DFT-PBEsol run on KY2AgO4 [C2/m], (010) surface, 8.6 Å film finished: electron affinity = 1.8 eV